Computed values

ωB97M-V/SMD//B3LYP-D4 predicts that the fourth transition state in the aqueous cleavage of the Si-O bond of SiF3-OAl(OH)3⁻ (a cluster model of a silicate of Al) by water (3 further explicit waters, in pure water, associative path; at this point: Si-O forms) has a bond order (Wiberg) of the Si–O linkage to the departing fragment of 0.53, an IAO charge on the central Si atom of 2.00 e, a q_IAO(leaving O) of -0.88 e and a Wiberg bond order of the Si–O bond being formed of 0.10. ωB97M-V/SMD//B3LYP-D4 gives the second transition state in the aqueous cleavage of the Si-O bond of Si(OH)3-OAs(OH)2 (a cluster model of arsenic-doped oxide) by OH⁻ with N(CH3)4⁺ (3 further explicit waters, etchant at 1 mol/L, its parts already together, associative path; at this point: Si-O breaks) a bond order (Wiberg) of the Si–O linkage to the departing fragment of 0.26, an IAO charge on the central Si atom of 1.86 e and a q_IAO(leaving O) of -0.97 e.